non-crystalline InGaZnO4 formed by cooling at 3 kelvin per picosecond, In atom (bonded to 5 O at 2.06 to 2.26 Å) (the higher in coupling of 2 such), sample 1, generated by quenching, no defect introduced by r2SCAN with semicore states (remark: such values missed their lab check, which had only other elements; a learned potential made the glass) => ¹¹⁵In C_Q 375 MHz